1. a free-standing (001) film of 6 cation layers cut from tetragonal (P42/nmc) HfO2, indexed on a 3.6 × 3.6 × 5.2 Å cell, with 2 × (O replaced by NH) on each face per 25 Å² cell: HSE06 on r2SCAN+rVV10 geometries (remark: not checked against measurements; it may have no barrier to the lower form; sensitive to the arrangement of H; only metastable; the k-mesh can miss a band edge) ionisation energy (mean of both faces) 5.04 eV, mean of the top- and bottom-surface EAs 1.23 eV, calculated electronic band gap (counting any surface states) 3.81 eV
2. substrate-free ZrO2 film with a thickness of 5 cation layers, cut parallel to the (111) plane of the polar Pca21 crystal, polar axis c, with 1 × (O²⁻ added on the positive face and O²⁻ taken off on the negative face) per 46 Å² cell: r2SCAN+rVV10 (remark: the same calculation in HSE06 missed its lab check; the k-mesh can miss a band edge) ionization energy from the bulk VBM at the positive polar surface 6.31 eV, ionization energy (IE) from the bulk VBM at the face with negative polarization charge 6.12 eV
3. substrate-free Hf0.5Zr0.5O2 film with a thickness of 8 cation layers, cut parallel to the (011) plane of the polar Pca21 crystal, c as the polar axis, Hf layers alternating with Zr layers, each surface carrying 1 adsorbed H2O per 37 Å²: r2SCAN+rVV10 (remark: not checked against measurements; it may have no barrier to the lower form; sensitive to the arrangement of H; only metastable; the k-mesh can miss a band edge) ionization potential E_vac − E_VBM at the positively polarized surface 5.30 eV, ionisation potential at the negatively polarised face 7.30 eV, depth of the conduction band minimum below the vacuum level of the positive polar face 2.04 eV, χ (P⁻ surface) 4.05 eV, calculated electronic band gap (counting any surface states) 3.26 eV